DFT results

With r²SCAN with HSE06 band edges, we obtain for amorphous ZrO2 with an Al3Ti overlayer (remark: a learned potential made the glass; doubtful) a Schottky barrier Φp of 4.23 eV.
Calculations on P21/m HfSe3(001) on I-42d CuGaS2(110) with r²SCAN+rVV10 with HSE06 band edges yield a valence-band offset (HfSe3 minus CuGaS2) of 0.480 eV and a conduction-band offset (HfSe3 minus CuGaS2) of -0.878 eV.
With HSE06 with spin–orbit coupling, we obtain for the InxGa1−xSb (x = 0.1875)/In0.125Al0.75Ga0.125Sb heterojunction, coherently strained to (001)-oriented InAs a conduction-band offset (In0.125Al0.75Ga0.125Sb minus In0.1875Ga0.8125Sb) of 0.469 eV, a valence-band offset (In0.1875Ga0.8125Sb minus In0.125Al0.75Ga0.125Sb) of 0.345 eV, a computed energy gap of In0.1875Ga0.8125Sb of 0.439 eV and a computed energy gap of In0.125Al0.75Ga0.125Sb of 1.25 eV.
Calculations on TiSi2(010) [Cmcm] on a Mg2SiO4(100) [Pnma] substrate with r²SCAN+rVV10 yield a smallest cross-interface atomic separation of 2.17 Å and an interfacial dipole of 1.76 eV.
With r²SCAN+rVV10, we obtain for the ScOBr bilayer (remark: this method failed a lab check: normal stiffness) a normal stiffness per unit area of 38.7 GPa/nm.
Calculations on a PtGe contact to AlAs(001) with r²SCAN yield an interfacial energy γ of 0.482 J/m^2.
Calculations on the CsO(011) [Immm]/SrTiO3(100) [Pm-3m] heterojunction, fit 2 with r²SCAN+rVV10 with HSE06 band edges yield a valence-band offset (CsO minus SrTiO3) of 2.57 eV and a conduction-band offset (CsO minus SrTiO3) of 2.46 eV.
With r²SCAN+rVV10 with HSE06 band edges, we obtain for the MgBr2(0001) [P-3m1]/SnO2(101) [P4_2/mnm] heterojunction, fit 4 a valence-band offset (MgBr2 minus SnO2) of 0.606 eV and a conduction-band offset (MgBr2 minus SnO2) of 3.21 eV.
Calculations on La4Ni2InB6 (R-3m) with r²SCAN (remark: the crystal is unstable) yield an energy released on reaction with solid Cu of 0.30 eV per Cu atom.
Calculations on Mg(0001) [P6_3/mmc]/MoS2(0001) [P6_3/mmc] with r²SCAN+rVV10 with HSE06 band edges (remark: this method failed a lab check: a barrier's change between two metals on one substrate) yield a Schottky barrier Φn of 0.485 eV and a Schottky barrier Φp of 0.961 eV.
With a dielectric-dependent hybrid with spin–orbit coupling, we obtain for the CaSnO3/YScO3 heterojunction, coherently strained to (001)-oriented Ba0.5Sr0.5TiO3 (remark: this method failed a lab check: barrier for electrons) a conduction-band offset (YScO3 minus CaSnO3) of 2.60 eV.
Calculations on VP(10-10) [P6_3/mmc] on a CdS(11-20) [P6_3mc] substrate with r²SCAN+rVV10 (remark: this method failed a lab check: work of separation) yield an ideal work of separation (W_sep) of 0.759 J/m^2.
With r²SCAN+rVV10, we obtain for the TiTe2/ML GeS junction an unrelaxed work of separation W_sep of 0.312 J/m^2, an interfacial spacing of 3.32 Å, a contact work function of 5.02 eV and a sheet-induced vacuum level shift of -0.0483 eV.
Calculations on TiO2(110) [P4_2/mnm] on a 4H SiC(10-10) substrate with r²SCAN+rVV10 yield an ideal work of separation (W_sep) of 1.86 J/m^2, a smallest cross-interface atomic separation of 1.48 Å and an interfacial dipole of 0.288 eV.
With r²SCAN+rVV10 with HSE06 band edges, we obtain for Fd-3m LaRu2(110) on Pbam Bi2Al4O9(010) (remark: this method failed a lab check: a barrier's change between two metals on one substrate) a Schottky barrier Φn of 0.304 eV and a Schottky barrier Φp of 3.56 eV.
With r²SCAN+rVV10 with HSE06 band edges, we obtain for Pbcn MgTe2O5(110) on Pn-3m Cu2O(110), fit 2 a valence-band offset (MgTe2O5 minus Cu2O) of -0.433 eV and a conduction-band offset (MgTe2O5 minus Cu2O) of 0.886 eV.
With r²SCAN, we obtain for amorphous ZrO2 with a Ca3Zr overlayer (remark: a learned potential made the glass) a metal work function after separation from the dielectric of 2.88 eV.
Calculations on a TiSi2 contact to Si(111) with r²SCAN with HSE06 band edges yield a Schottky barrier Φn of 0.455 eV and a Schottky barrier Φp of 0.664 eV. Experimentally, TiSi2 on Si has a Schottky barrier for electrons of 0.6 eV ((100) face, n-type, polycrystalline contact, I-V) and a Schottky barrier for holes of 0.52 eV (single crystal, p-type, I-V).
Calculations on Co2MnGe(110) [Fm-3m] on a LaInO3(100) [Pnma] substrate with r²SCAN+rVV10 yield a smallest cross-interface atomic separation of 1.94 Å and an interfacial dipole of 1.12 eV.
With r²SCAN+rVV10 with HSE06 band edges, we obtain for R3m GeTe(11-20) on P42/nmc HfO2(100), fit 3 a valence-band offset (GeTe minus HfO2) of 3.86 eV and a conduction-band offset (GeTe minus HfO2) of -1.74 eV.
Calculations on a W contact to BeTe(110) with r²SCAN with HSE06 band edges (remark: this method failed a lab check: a barrier's change between two contacts on one III–V crystal; this method failed a lab check: a barrier's change between two nitrides or other such compounds on Si or Ge) yield a Schottky barrier Φn of 1.41 eV and a Schottky barrier Φp of 0.999 eV.
Calculations on Pm-3m Ca3SnO(100) on R-3c AlF3(01-12), fit 2 with r²SCAN+rVV10 with HSE06 band edges yield a valence-band offset (Ca3SnO minus AlF3) of 9.46 eV and a conduction-band offset (Ca3SnO minus AlF3) of -1.05 eV.
With r²SCAN+rVV10, we obtain for Ni(100) [Fm-3m] on a Ge(100) [Fd-3m] substrate a smallest cross-interface atomic separation of 2.25 Å and an interfacial dipole of 0.412 eV.
With r²SCAN+rVV10 with HSE06 band edges, we obtain for Au(100) [Fm-3m]/SrAs(10-10) [P-62m], fit 2 (remark: this method failed a lab check: a barrier's change between two metals on one substrate) a Schottky barrier Φn of 0.0654 eV and a Schottky barrier Φp of 0.506 eV.
With r²SCAN+rVV10 with HSE06 band edges, we obtain for the PbI2(0001) [P6_3mc]/InSb(111)A [F-43m] heterojunction a valence-band offset (PbI2 minus InSb) of -2.48 eV and a conduction-band offset (PbI2 minus InSb) of -0.494 eV.
With a dielectric-dependent hybrid with spin–orbit coupling, we obtain for the β-Al0.25In0.25Ga1.5O3/β-AlxIn1−xGaO3 (x = 0.5) heterojunction, coherently strained to (001)-oriented β-Al0.25In0.25Ga1.5O3 (remark: this method failed a lab check: barrier for holes) a valence-band offset (β-Al0.25In0.25Ga1.5O3 minus β-Al0.5In0.5GaO3) of -0.172 eV.
With r²SCAN+rVV10, we obtain for Mo2GaC(0001) [P6_3/mmc] on a TiC(100) [Fm-3m] substrate an ideal work of separation (W_sep) of 4.30 J/m^2, a smallest cross-interface atomic separation of 2.17 Å and an interfacial contact potential of 0.233 eV.
Calculations on Cu(111) [Fm-3m] on a CaMg2As2(0001) [P-3m1] substrate with r²SCAN+rVV10 (remark: this method failed a lab check: work of separation) yield an ideal work of separation (W_sep) of 1.40 J/m^2.
Calculations on Ag(111) [Fm-3m]/Si3N4(10-10) [P6_3/m], fit 3 with r²SCAN+rVV10 with HSE06 band edges (remark: this method failed a lab check: a barrier's change between two metals on one substrate) yield a Schottky barrier Φn of 4.30 eV and a Schottky barrier Φp of 1.49 eV.
With r²SCAN, we obtain for DyAl3 (Pm-3m, #221) a first-stage gravimetric Al uptake capacity of 11.1 %.
With r²SCAN+rVV10 with HSE06 band edges, we obtain for Pt(111) [Fm-3m]/InGaO3(0001) [P6_3/mmc] (remark: this method failed a lab check: a barrier's change between two metals on one substrate) a Schottky barrier Φn of 1.61 eV and a Schottky barrier Φp of 1.68 eV.
Calculations on the SiC(110) [F-43m]/Nb2O5(100) [C2/c] heterojunction with r²SCAN+rVV10 with HSE06 band edges yield a valence-band offset (SiC minus Nb2O5) of 1.86 eV and a conduction-band offset (SiC minus Nb2O5) of -0.0238 eV.